{"formula": "scandium substituting for hafnium near the interface of amorphous HfO2 on amorphous SiO2", "case": "z = 0.0 Å into a-HfO2 (z = 0 at interface 2), bonding neighbors: 7 O", "xc": "TASK", "remark": "one site in one model; one charge is only metastable; the glass itself may hold the carrier; the same calculation in HSE06 missed its lab check", "thermodynamic transition level ε(0/-1) relative to the valence band maximum of amorphous HfO2 [eV]": -0.19}
{"formula": "V_O + H near the interface of a-HfO2 on a-Al2O3", "case": "in the amorphous Al2O3, 5.0 Å away from interface 1", "xc": "HSE06 hybrid DFT", "remark": "one site in one model; a metastable level; the glass itself may hold the carrier; the passivant doesn't stay bonded at the defect; this method missed its lab check", "thermodynamic transition level ε(+2/+1) relative to the valence band maximum of amorphous HfO2 [eV]": 0.49}